| Crystal | Space group | Case | Functional | Remark | Result |
|---|---|---|---|---|---|
| Si₇C₃Ge₄ | R3m | -2% biaxial strain in the (0001) plane | PET-OMat-S (machine-learned potential) | - | energy relative to the unstrained cell 5.553 meV/atom; mean in-plane stress, positive in tension -2.659 GPa |
| TaNbAsP | Imm2 | +0.8% uniaxial strain along [010] | GGA-PBEsol | - | volume 16.3 Å³/atom |
| RbTlO | P4/nmm | - | revPBE+D3(BJ) | doubtful: it relaxed to a cell whose proportions differ from the given one's by over 8% | hole mass (harmonic mean over directions) 4.433 m_e; elastic constant C11 12.43 GPa; elastic constant C12 12.86 GPa; elastic constant C13 0.69 GPa; elastic constant C33 5.11 GPa |
| GaB₅N₃Sb₃ | P3m1 | at 4.5 GPa | r²SCAN | - | density of states within about 0.4 eV of the Fermi level 0.207 states/eV per atom |
| BaZrIn₆ | P4/mmm | - | PET-MAD-S 1.6 (machine-learned potential) | - | lowest optical phonon at the zone centre (negative if imaginary) 24.63 cm⁻¹ |
| Ni₂Cu | I4/mmm | - | TPSS | - | net moment 0.32 μB/atom |
| Co₂NiCu₂ | Imm2 | - | GGA-PBEsol | - | lattice constant a 2.450 Å; lattice constant b 3.589 Å; lattice constant c 12.24 Å; density 9.371 g/cm³; mean distance to the nearest neighbour 2.429 Å; shortest distance from Cu to its first shell of neighbours 2.430 Å |
| Ta2WS6 | Cm | +2.25% biaxial strain in the (001) plane | PBE+D3(BJ) | - | volume 18.8 Å³/atom |
| MgMnZnN₃ | Cc | +2.4% biaxial strain in the (100) plane | GGA-PBEsol | - | density of states within about 0.4 eV of the Fermi level 0.253 states/eV per atom; spin polarisation near the Fermi level 21.93 %; largest spin moment on one atom 1.746 μB |
| WC-type HfS | - | - | DFT-LDA | doubtful | density of states within about 0.2 eV of the Fermi level 0.074 states/eV per atom |
| Ti₃MoSi₈ | C222 | - | optB86b-vdW | - | energy of formation -0.54 eV/atom |
| NiGe2 | Cmce | +2% biaxial strain in the (001) plane, other dimensions held | r²SCAN | - | mean distance to the nearest neighbour 2.509 Å; shortest distance from Ge to its first shell of neighbours 2.509 Å; longest distance from Ge to its first shell of neighbours 3.113 Å |